## AgMg2AlSe4 in I-42m
r2SCAN+rVV10 results
self-trapped hole level depth: 0.47 eV
self-trapping energy EST of a hole: 0.11 eV

## PbPtTe in P2_13, cubic
r²SCAN results
shear elastic modulus: 43 GPa
Young's modulus E: 111 GPa